Calculated properties

Cu2O (space group Pn-3m), Bi substituting for Cu, 1 in 16
functional: r²SCAN
lattice constant a: 4.341 Å
mean distance from the doped site to its 2 nearest neighbours: 2.344 Å
change in volume per atom: 6.186 %

AlB2-type VB2 (space group P6/mmm)
functional: r²SCAN
lattice constant a: 2.988 Å
lattice constant c: 3.016 Å
density: 5.168 g/cm³
mean distance to the nearest neighbour: 1.914 Å
mean distance from V to its 12 nearest neighbours: 2.291 Å
expt.: a = 2.998, c = 3.056 Å (C32, V-rich), density 5 g/cm³ (specific gravity)

SiC2N4 (space group Pn-3m), Li_C, 1/16 substitution
functional: r²SCAN
lattice constant a: 6.652 Å
mean distance from the doped site to its 2 nearest neighbours: 1.884 Å
change in volume per atom: 0.103 %

ordered Ga0.25Al0.75P0.75As0.25 (space group Cm), Ge_Ga, 1/4 substitution
functional: r²SCAN
lattice constant a: 12.98 Å
lattice constant b: 3.903 Å
lattice constant c: 6.772 Å
mean distance from the doped site to its 4 nearest neighbours: 2.418 Å
change in volume per atom: 0.244 %